1. low-density amorphous InGaZnO₄ (4.75 g/cm³) with one O atom replaced by N, charge +1, as N bonded to an O, with O bonded to Ga at 1.96 Å, In at 2.08 Å, and N bonded to Zn at 1.93 Å, Zn at 2.05 Å, In at 2.15 Å: r²SCAN (remark: a learned potential made the glass) O–N bond distance 1.502 Å, largest harmonic vibrational wavenumber with only the defect atoms free to move 819 cm^-1, Bader charge of that O -0.90 e, Bader charge of that N -0.84 e
2. non-crystalline GeO₂, reaction Ge-O + H2 → Ge-H + H-O of one molecule with one Ge-O bond, single site chosen for a low-energy TS and product: bond length 1.77 Å, Ge under attack bound to 4 O, departing O bound to 2 Ge with a bond angle of 114°: rev-vdW-DF2 on r2SCAN+rVV10 geometries (remark: barely checked against measurements; a learned potential made the glass; probably about 0.2 eV too low, to judge by coupled cluster on molecules; reducing the cations instead may be far more favourable) ΔE‡ (relative to the separated gas molecule and glass) 1.27 eV, barrier height from the molecule's lowest-energy configuration adjacent to the bond 1.06 eV